Q: What does HSE06 hybrid DFT give for N on O's site next to Nb on Zr's site in monoclinic ZrO2 (P21/c) (charge +1, spin 1/2, on the O site with 3 Zr at a mean 2.09 Å, about C1 symmetry, nucleus: O with 1 Nb at 1.91 Å and 2 Zr at 2.18 to 2.26 Å, 2.66 Å from the atom with the most spin) (remark: this charge is never the stable one)?
A: The ¹⁷O hyperfine coupling (Axx + Ayy + Azz)/3 is -15.1 MHz, the anisotropic part b of the ¹⁷O hyperfine interaction (A∥ = a_iso + 2b) is -11.0 MHz, the spin density integrated over the atom's Voronoi cell is 0.066 electrons, the l = 0 projected spin population in the atom's PAW sphere is 0.002 electrons and the p-orbital spin population in the atom's PAW sphere is 0.057 electrons.

Task: estimate the B3LYP-D4/C-PCM result for the fourth transition state in the aqueous cleavage of the Zr-O bond of Zr(OH)3-OZr(OH)3 (a cluster model of ZrO2) by two HF (3 further explicit waters, etchant at 1 mol/L, its parts already together, a path on which the metal first binds the new group; at this point: 2 H transfers).
Answer: r(Zr–O_leaving) 2.304 angstrom and imaginary frequency (absolute value) 666 1/cm